First-principles data

[r²SCAN+rVV10 on rescaled rev-vdW-DF2 geometries] Ni/Si-terminated NiSi(111) with one Si atom in the outermost plane replaced by Al, axes b < a < c (remark: the same calculation in rev-vdW-DF2 missed its lab check on pure metals): ΔE_sub (Al from Al(s), Si to Si(s)) = -0.13 eV, energy change on moving the impurity to this site from an equivalent site 4.9 Å below the surface = -0.06 eV
[PBEsol on r²SCAN+rVV10 geometries] lead- and fluorine-doped TiO₂ anatase (1 Pb in place of titanium and 2 F in place of oxygen in 8 formula units), lowest arrangement found, stress-free, space group P-42m, the ideal anatase cell's axes a ≤ b (remark: not checked against measurements): mean Born dynamical charge of oxygen in the a direction = -3.00 e, average Born effective charge of O along the b axis = -3.00 e, mean oxygen Born dynamical charge along c = -2.97 e, mean Born dynamical charge of fluorine in the a direction = -2.25 e, average Born effective charge of F along the b axis = -2.25 e, mean fluorine Born dynamical charge along c = -0.97 e
[DFT (r2SCAN)] amorphous In-Ga-Zn-O (In:Ga:Zn = 4:1:1), O atom (bonded to 4 In; 3.20 Å from the defect) at an O vacancy holding two H (charge +2; as one H on metal and a hydroxyl; the missing O was bonded to 3 In and 1 Zn; nearest metals Zn at 1.9 Å, In at 2.1 Å, In at 2.2 Å, In at 2.4 Å and In at 3.6 Å) (remark: not checked against measurements; a learned potential made the glass; without the cell's charged background, about 0.2 eV higher per unit of positive charge; with the core hole its sign may differ): initial-state ΔBE(O 1s) vs. the O mean in the defect-free film = 0.20 eV, ΔEB(O 1s, initial state) with respect to the same site in the defect-free cell = 0.13 eV
[r²SCAN (VASP)] Au (Fm3̄m, no. 225), Li on Au's site at the intrinsic stacking fault on (111): defect relaxation volume away from the fault, in the bulk-like region = -3.8 Å3
[r²SCAN+rVV10] bare β-Si3N4(0001), Ru atom (bonded to H and 9 C, and to Si of the surface) of intact adsorbed RuCp2, coverage 0.67 per nm² (remark: the surface is metastable, as it has a lower form; partly dissociated, with a bond stretched by over 18%): interatomic distance between bonded Ru and H atoms = 1.99 Å, shortest Ru–C bond length = 2.16 Å, maximum Ru–C bond length = 2.42 Å, length of the Ru-Si bond to the substrate = 2.57 Å, perpendicular height above the outermost heavy atom of the adsorbate-free substrate = 2.2 Å
[B2GP-PLYP-D3(BJ)//ωB97X-D3(BJ)] the gas-phase dissociation Zr(MeCp)2 → Zr(MeCp) + MeCp (remark: not checked against measurements; a ground state's spin is unsure; an electronic state is unsure): bond dissociation energy at 0 K = 5.18 eV
[optB88-vdW//rev-vdW-DF2] O/MoSi₂(112) (adatom, Si-terminated tetragonal substrate, preadsorbed Si at 16.9 nm⁻²), 1.24 nm² cell (remark: the same calculation in rev-vdW-DF2 missed its lab check on clean surfaces; the surface itself rearranges; the layer rearranges into a lower form than its reference): formation energy w.r.t. H₂O(g) + H₂(g) = -1.88 eV, shift in adsorption energy vs. the clean surface (positive if weaker) = -0.86 eV
[r²SCAN+rVV10] fluorinated wurtzite ZnO(0001), with 5.6 bridging F per nm², etch step *ZnF + HCl(g) → *ZnF-Cl + H (on 1 F) (HCl splitting its H-Cl bond), at a site with one O that starts bonded to Zn at 1.94, Zn at 2.01, Zn at 2.04 and Zn at 2.05 Å, 1.08 nm² cell (remark: the polar slab has an unscreened field): ΔZPE of reaction, from isolated reactants to product = 0.12 eV
[dielectric-dependent range-separated hybrid r²SCAN] vacancy of Cl in free-standing monolayer ZrNCl (β) (remark: a shallow level, mostly set by the cell's size; depends on the cell's size; such values missed their lab check): donor level (0/+1) above Ev = 3.06 eV, donor level (0/+1) below Ec = 0.82 eV, CTL (+1/0) w.r.t. vacuum = -4.91 eV
[rev-vdW-DF2] adsorbed N atom on Ir(211) (remark: this method missed its lab check): formation energy w.r.t. NH₃(g) + H₂(g) = 0.20 eV
[r²SCAN+rVV10] oxygen-deficient antipolar Pbca HfO₂ with cation fractions of 3.12% Al and 3.12% Gd compensated by vacancies at 1.56% of the oxygen positions, stress-free, one quasi-random Hf30AlGdO63 cell (remark: not checked against measurements): smallest pseudocubic lattice constant = 4.999 Å, pseudocubic lattice parameter bpc, with apc ≤ bpc ≤ cpc = 5.061 Å, length of the longest pseudocubic cell edge = 5.216 Å
[DFT (r2SCAN)] amorphous In-Ga-Zn oxide (In:Ga:Zn = 2:1:3), Zn atom (bonded to 5 O; to 6 O without the defect; 2.62 Å from the defect) at an O vacancy (charge 0; the missing O was bonded to 1 In, 1 Ga and 2 Zn; nearest metals Ga at 1.7 Å, In at 1.9 Å, Zn at 2.0 Å, Zn at 2.6 Å and Ga at 2.8 Å) (remark: such values missed their lab check; a learned potential made the glass; it may ionize in a larger cell): zinc-67 quadrupolar coupling C_Q = 20.4 MHz, quadrupolar asymmetry = 0.12
[transition-state theory on r²SCAN+rVV10] amorphous Si₅₂N₅₆H₁₆ (a model of Si-rich SiN:H at 13 at.% H concentration), reaction Si-H + HF → Si-F + H2 of one molecule with one Si-H bond, at one 1.48 Å bond picked as typical, with the attacked Si bonded to 1 H, 2 N and 1 Si, and the leaving H to 1 Si (remark: not checked against measurements; the glass is a bond-switching model; no tunnelling or back reaction): log10(A/s⁻¹) at 25 °C (ZPE term included in A) = 13.6, log10 of the rate constant in s⁻¹ from the pre-reaction complex at 400 °C = -2.4, log10 per-bond rate (s⁻¹, equilibrated with 1 bar of gas, 400 °C) = -3.7, log10(A/s⁻¹) at 400 °C (ZPE term included in A) = 13.1, log10 of the rate constant in s⁻¹ from the pre-reaction complex at 900 °C = 4.1, log10 per-bond rate (s⁻¹, equilibrated with 1 bar of gas, 900 °C) = 0.4
[r²SCAN+rVV10] clean β-Ga₂O₃(010) slab, Cl atom (in ClMoO2; bonded to Mo, and to Ga of the surface) of the adsorbed product of the step MoO2Cl2 → MoO2Cl* + Cl*, coverage 0.73 per nm² (remark: the surface is metastable, as it has a lower form; the product may have lower forms): interatomic distance between bonded Cl and Mo atoms = 2.63 Å, length of the Cl-Ga bond to the substrate = 2.26 Å, perpendicular height above the outermost heavy atom of the adsorbate-free substrate = 2.1 Å
[ωB97M-V//PBE0-D3(BJ)] gaseous [NiCl2]2 (remark: spin-contaminated; a ground state's spin is unsure): energy of the quintet relative to the singlet = 1.3 kJ/mol
[HSE06-D3(BJ)//r²SCAN+rVV10] F-terminated Ge(111), reaction H2(g) + F* → H* + HF(g) (exchange with a surface group; the two bonds swap partners) at a surface Ge atom, 1.25 nm² cell (remark: not checked against measurements; a state may be no true minimum): energy change from separated reactants to products still adsorbed on the surface = -0.26 eV, energy cost of desorbing the gaseous product from the surface = 0.20 eV
[r²SCAN + Boltzmann transport with a constant relaxation time] BaCd (Pm3̄m, no. 221), r2SCAN structure (remark: this method missed its lab check on Hall coefficients for a constant mean free path): ordinary Hall coefficient for ωcτ ≪ 1 at 295 K (RH < 0 for electrons) = -0.048 ×10⁻¹⁰ m³/C
[ωB97M-V//ωB97X-D3(BJ)] gaseous MnH(CO)3⁺, sextet, cation of: tricarbonylhydridomanganese (remark: a ground state's spin is unsure): electronic energy of the quartet relative to the sextet = 0.17 eV
[scalar-relativistic MP2] arsenic–hafnium neutral-atom pair in isolation, lowest electronic state found, relative to the separate atoms (remark: not checked against measurements; lacks spin-orbit coupling, which matters here): E_int at R = 1.8 Å = 1.457 eV, E_int at R = 2 Å = -2.493 eV
[ωB97X-D3(BJ)] gaseous SnCl3(NiPr2)⁻, doublet, anion of: trichloro(diisopropylamido)tin: max. Hirshfeld spin on any one Cl atom = 0.18, Hirshfeld spin population on the diisopropylamido ligand = 0.09
[hybrid DFT (HSE06)] H_O (one H on an O site) in amorphous In-Ga-Zn oxide with In:Ga:Zn = 2:1:1, mean over 3 sites with 3 In + 1 Zn around the site (remark: a learned potential made the glass; not checked against measurements): lowest elementary-step migration energy of metal-bound H to another metal, charge +1 = 1.39 eV
[r²SCAN+rVV10] MeSO3H adsorbed on TiN(111), with a full layer of O in the places of the next N, coverage 1.08 per nm², intact (remark: an idealized termination; at best metastable, as a reacted form is lower in r2SCAN+rVV10; a bond of the surface opens): shortest bond length between an O atom of the adsorbate and an Ti atom of the surface = 1.98 Å, closest H···O hydrogen-bonding contact from adsorbate O-H to the acceptor O = 1.60 Å, maximum change in S–O bond length upon adsorption = -0.069 Å, maximum change in O–H bond length upon adsorption = 0.052 Å, maximum change in S–C bond length upon adsorption = -0.014 Å
[r²SCAN+rVV10] bare molybdenum(110), MoCl5 adsorbed on a full inhibitor layer of methanesulfonic acid (bound by MeSO3H → CH3SO3* + ½ H2; 5.9 per nm²), less one molecule per cell,, 1.54 nm² cell (remark: not checked against measurements; the adsorbed precursor is ionized, so this holds only at about one per cell; the reference layer relaxed to a lower form): E_ads of the molecule (negative = bound) = -2.90 eV
[DFT (r2SCAN)] wurtzite GaN (P63mc), Si on Ga's site next to interstitial H, charge 0, Cs symmetry, local vibrational mode: the 3rd highest of 11: Δω_harm (H→D at the defect) = -360.8 cm^-1, harmonic isotopic frequency ratio ω_H/ωD (D substituted for the H atom of the defect) = 1.366, Δω_harm (¹⁴N → ¹⁵N at an N site 1.82 Å from the defect Si) = -1.3 cm^-1